DFT results

Within r2SCAN+rVV10, niobium monoselenide (P21/m, monoclinic) (nonmagnetic calculation) is found to have a computed band-gap energy of 0.00 eV.